Computed values

[a dielectric-dependent hybrid + SOC] K₀.₅Ag₀.₅Nb₀.₇₅Sb₀.₂₅O₃/NaNb₀.₅Sb₀.₅O₃ heterojunction on a (001) K₀.₅Ag₀.₅Nb₀.₇₅Sb₀.₂₅O₃ substrate (remark: this method failed a lab check: barrier for electrons): electron barrier from the first layer into the second = 0.869 eV
[r2SCAN meta-GGA] C49-TiSi2 on BP(001): interface energy = 1.20 J/m²
[dielectric-dependent PBE0] GaN–amorphous Si₀.₈Mg₀.₂O₁.₈ interface (remark: a learned potential made the glass): theoretical insulator gap = 8.707 eV
[r2SCAN meta-GGA] Si₃Ge–amorphous Si₀.₆Sc₀.₄O₁.₈ interface (remark: a learned potential made the glass; this method failed its lab check): insulator density = 2.682 g/cm³, insulator's optical permittivity = 2.716
[r²SCAN+rVV10 with HSE06 band edges] film of cubic HfN(100) on tetragonal Dy₂O₂Te(103) (remark: this method failed a lab check: a barrier's change between two metals on one substrate; 4f levels left out): electron barrier = 0.01 eV, hole barrier = 1.66 eV
[r²SCAN with HSE06 band edges] largely disordered LuY on amorphous HfO2 (remark: a learned potential made the glass; doubtful): hole barrier = 4.573 eV
[HSE06 + SOC] AlSb/MgS₀.₄₃₇₅Te₀.₅₆₂₅ heterojunction on a (110) Al₀.₈₇₅Ga₀.₁₂₅Sb substrate: hole barrier from the first layer into the second = 1.447 eV, theoretical first layer's gap = 1.534 eV, theoretical second layer's gap = 2.730 eV
[r²SCAN+rVV10 with HSE06 band edges] film of fcc Pd(110) on cubic Mg₂Ge(111) (remark: this method failed a lab check: a barrier's change between two metals on one substrate): electron barrier = 0.24 eV, hole barrier = 0.18 eV
[HSE06 + SOC] In0.25Al0.75Sb/GaSb on Al0.75Ga0.25Sb(001): electron barrier from the first layer into the second = -0.535 eV, hole barrier from the first layer into the second = -0.290 eV, theoretical first layer's gap = 1.328 eV, theoretical second layer's gap = 0.503 eV
[r²SCAN+rVV10] tetragonal InGaP₂(112) [zincblende (110)] with a tetragonal AlInAs₂(100) [zincblende (110)] overlayer, fit 4: work of separation = 1.87 J/m², shortest distance across = 2.36 Å, interface dipole = 0.06 eV
[r²SCAN+rVV10 with HSE06 band edges] I-42d MgGeAs2(100) on I-42d MgGeP2(001), fit 4 (remark: not checked against measurements): valence offset (film less substrate) = 0.33 eV, conduction offset (film less substrate) = -0.24 eV
[r²SCAN with HSE06 band edges] Zr₂Si on a Si(111) substrate, with segregated La (remark: this method failed its lab check): electron barrier = 0.29 eV, hole barrier = 0.82 eV